- VO (P-6m2): r2SCAN+U D_calc 5.51 g/cm^3 [observed: VO (rock-salt, Fm-3m): density 5.758 g/cm³ (287 K)]
- Li₇NiN₂ (R-3m): r2SCAN maximum local moment m_max 0.84 μB, saturation magnetization 0.09 T, abs((N_↑ − N_↓)/(N_↑ + N_↓)) at EF 42 %, magnetic energy difference ΔE = E_other − EFM (lowest-energy other order) 1 meV per magnetic atom
- Cs₂GdMn(CN)₆ (Fm-3m): r2SCAN net magnetization 0.44 μ_B/atom
- NaNO3 (C2221): r2SCAN enthalpy of formation -0.94 eV atom⁻¹ [observed: NaNO3 (R-3c): formation enthalpy -467 kJ/mol (298 K)]
- Lu₃CdN (Pm-3m): r2SCAN G 79.6 GPa, E-modulus 189 GPa
- HgCdP₂S₆ (P-31c): r2SCAN+rVV10 enthalpy of formation -0.40 eV atom⁻¹
- CsKKr₄Te (P-6m2): r2SCAN enthalpy of formation -0.40 eV atom⁻¹
- RbPt₄P (P3m1): r2SCAN D_calc 9.04 g/cm^3, decomposition energy (negative if stable) 180 meV/atom, atomization energy per atom 4.63 eV atom⁻¹, density of states at the Fermi energy 0.69 per eV per atom